Q: What does PET-OMAD-S (machine-learned potential) give for AgAl3As2Te2 (P-4m2, no. 115) (+1.6% biaxial strain in the (100) plane, other dimensions held)?
A: The energy relative to the unstrained structure is 5.406 meV per atom and the mean biaxial stress (tension positive) is 1.993 GPa.

Q: What does r²SCAN give for CsNaOsO4 (I-4) (-1% biaxial strain in the (100) plane)?
A: The energy relative to the unstrained structure is 0.468 meV per atom and the mean biaxial stress (tension positive) is -0.323 GPa.

Q: What does r2SCAN+D3(BJ)-ATM give for AgCuCdSnSeS3 (P1, no. 1) (+1.5% biaxial strain in the (010) plane)?
A: The energy relative to the unstrained structure is 2.262 meV per atom and the mean biaxial stress (tension positive) is 1.037 GPa.

Q: What does MACE-MPA-0 (machine-learned potential) give for FePdCu2 (P4mm, no. 99) (-1% uniaxial strain along [100])?
A: The energy relative to the unstrained structure is 0.635 meV per atom and the uniaxial stress (tension positive) is -1.589 GPa.

Q: What does GGA-PBEsol give for LaLuNb2O8 (Cm, no. 8) (+2% biaxial strain in the (001) plane, other dimensions held)?
A: The energy relative to the unstrained structure is 9.102 meV per atom and the mean biaxial stress (tension positive) is 5.231 GPa.

Q: What does MACE-MPA-0 (machine-learned potential) give for Mg2SSe (R-3m, no. 166) (-1% biaxial strain in the (0001) plane)?
A: The energy relative to the unstrained structure is 1.816 meV per atom and the mean biaxial stress (tension positive) is -1.544 GPa.

Q: What does MACE-MPA-0 (machine-learned potential) give for Be2Mg2Se3Te (R3m, no. 160) (-2% uniaxial strain along [1-100])?
A: The energy relative to the unstrained structure is 1.658 meV per atom and the uniaxial stress (tension positive) is -1.131 GPa.

Task: estimate the GGA-PBEsol result for In2GaAl2N5 (R3m, no. 160) (+2% uniaxial strain along [1-100], other dimensions held).
Answer: energy relative to the unstrained structure 4.408 meV per atom and uniaxial stress (tension positive) 5.543 GPa